Simulation summary

HISS predicts that hydrogen interstitial defect in amorphous In-Ga-Zn oxide of metal composition In:Ga:Zn = 5:1:3 (structure 3, 168 atoms per cell, E<sub>F</sub> = E<sub>C</sub>, μ = ½E(H<sub>2</sub>)) (remark: a learned potential made the glass; not checked against measurements) has a formation energy at the most stable site in charge state +1 of -1.12 eV and a minimum E<sub>form</sub> over sites (q = -1, non-hydride structures omitted at q = -1) of 0.82 eV.
HISS gives interstitial H in amorphous In-Ga-Zn oxide (In:Ga:Zn = 2:1:3) (162-atom sample no. 5, Fermi level at the conduction band minimum, against ½H2) (remark: a learned potential made the glass; not checked against measurements) a formation energy at the most stable site in charge state +1 of -1.10 eV, a minimum E<sub>form</sub> over sites (q = -1, non-hydride structures omitted at q = -1) of 0.12 eV and a defect formation energy at the lowest-energy site (q = -1, OH beside two trapped electrons) of 0.27 eV.
DFT (r2SCAN) gives hydrogen interstitial (H_i) in amorphous InGaZnO<sub>4</sub> (structure 8, 168 atoms per cell, E<sub>F</sub> = E<sub>C</sub>, μ = ½E(H<sub>2</sub>)) (remark: a learned potential made the glass; not checked against measurements; the trap may ionise in a larger cell) a defect formation energy at the lowest-energy site (q = -1, OH beside two trapped electrons) of 0.43 eV.
DFT (r2SCAN) predicts that H interstitial in amorphous In-W-O (In:W = 14:1) (structure 1, 156 atoms per cell, E<sub>F</sub> = E<sub>C</sub>, μ = ½E(H<sub>2</sub>)) (remark: a learned potential made the glass; not checked against measurements; includes a lasting rearrangement of the glass) has a defect formation energy at the lowest-energy site (q = -1, OH beside two trapped electrons) of 0.56 eV.
DD-PBE0 gives oxygen vacancy (V_O) in amorphous indium gallium oxide with In:Ga = 1:2 (structure 8, 180 atoms per cell, E<sub>F</sub> = E<sub>C</sub>, μ = ½E(O<sub>2</sub>)) (remark: a learned potential made the glass; not checked against measurements) a formation energy at the most stable site in charge state 0 of 2.39 eV.
HISS predicts that H interstitial in amorphous In-Ga-O (In:Ga = 1:5) (structure 6, 180 atoms per cell, E<sub>F</sub> = E<sub>C</sub>, μ = ½E(H<sub>2</sub>)) (remark: a learned potential made the glass; not checked against measurements) has a formation energy at the most stable site in charge state +1 of -0.39 eV and a minimum E<sub>form</sub> over sites (q = -1, non-hydride structures omitted at q = -1) of 0.08 eV.
DD-PBE0 predicts that hydrogen interstitial defect in amorphous In-Ga-Zn oxide of metal composition In:Ga:Zn = 1:3:6 (structure 6, 154 atoms per cell, E<sub>F</sub> = E<sub>C</sub>, μ = ½E(H<sub>2</sub>)) (remark: a learned potential made the glass; not checked against measurements) has a formation energy at the most stable site in charge state +1 of -0.25 eV, a minimum E<sub>form</sub> over sites (q = -1, non-hydride structures omitted at q = -1) of 0.09 eV and a defect formation energy at the lowest-energy site (q = -1, OH beside two trapped electrons) of -0.55 eV.
HISS gives interstitial H in amorphous In-Ga-Zn oxide (In:Ga:Zn = 1:1:2) (162-atom sample no. 3, Fermi level at the conduction band minimum, against ½H2) (remark: a learned potential made the glass; not checked against measurements; includes a lasting rearrangement of the glass) a defect formation energy at the lowest-energy site (q = -1, OH beside two trapped electrons) of 0.28 eV.
DD-PBE0 gives hydrogen interstitial (H_i) in amorphous Ga<sub>2</sub>O<sub>3</sub> (structure 5, 180 atoms per cell, E<sub>F</sub> = E<sub>C</sub>, μ = ½E(H<sub>2</sub>)) (remark: a learned potential made the glass; not checked against measurements) a formation energy at the most stable site in charge state +1 of 0.30 eV and a minimum E<sub>form</sub> over sites (q = -1, non-hydride structures omitted at q = -1) of -0.65 eV.
DFT (r2SCAN) gives an O vacancy in amorphous In-Ga-Zn oxide (In:Ga:Zn = 4:2:3) (mean over samples, Fermi level at the conduction band minimum, against ½O2) (remark: a learned potential made the glass; not checked against measurements) a formation energy at the most stable site in charge state +2 of 1.73 eV and a formation energy at the most stable site in charge state 0 of 2.63 eV.
HSE06 (relaxed in HSE06) gives oxygen vacancy (V_O) in amorphous gallium zinc oxide with Ga:Zn = 5:1 (structure 5, 174 atoms per cell, E<sub>F</sub> = E<sub>C</sub>, μ = ½E(O<sub>2</sub>)) (remark: a learned potential made the glass; not checked against measurements) a formation energy at the most stable site in charge state +2 of 3.45 eV and a formation energy at the most stable site in charge state 0 of 2.56 eV.
HISS gives H interstitial in amorphous In-Ga-O (In:Ga = 1:1) (structure 3, 180 atoms per cell, E<sub>F</sub> = E<sub>C</sub>, μ = ½E(H<sub>2</sub>)) (remark: a learned potential made the glass; not checked against measurements) a formation energy at the most stable site in charge state +1 of -0.72 eV and a minimum E<sub>form</sub> over sites (q = -1, non-hydride structures omitted at q = -1) of 0.63 eV.